DFT results

Crystal, Symmetry, System, Method, Cell volume per atom [A^3/atom]
tetragonal BaLaAgO4, I4mm, -, DFT-r2SCAN, 15.5
zinc blende MgSe, -, +1.5% biaxial strain in the (001) plane, r²SCAN+D3(BJ), 26.1
tetragonal Zn2RhCu, P4mm, -, optB88-vdW, 13.3
tetragonal SrMgZnGa2, I-4m2, at 3 GPa, DFT-r2SCAN, 20.8
antiperovskite Sr3SnO, Pm-3m, -1.2% biaxial strain in the (001) plane, DFT-PBEsol, 25.9
tetragonal Al2CO, P-4m2, +1% biaxial strain in the (001) plane, TM, 11.1
orthorhombic Nb3Al5, Pmmm, -, DFT-PBEsol, 16.1
Sc2WN4, Fddd, -, DFT (LDA), 12.4